{"formula": "ordered In0.25Al0.75P", "sg": "P-43m, No. 215", "case": "O at an interstitial site, an ordered alloy", "xc": "HSE", "remark": "this charge state isn't settled", "distance from the O atom to its nearest neighbour, P (charge +2) [Å]": 1.66, "distance from the O atom to its nearest neighbour, P (charge 0) [Å]": 1.60, "distance from the O atom to its nearest neighbour, Al (charge -2) [Å]": 1.87}